Calculated properties

According to GGA-PBEsol, the band of the C-C stretch of CH bonded to two C and Ru (the lower in wavenumber of 2 such; one mode per cell) at the reacting site before the step O-Ru(C5H5)* + HCOOH → O-Ru(O2CH)* + CpH (earlier: RuCp2 binds at O-H and loses Cp as CpH) on α-cristobalite SiO2(101) surface with 4.9 single silanol groups per nm² (1.6 nm² supercell) has a mean bond length ⟨r⟩ of the stretching bonds of 1.440 Å.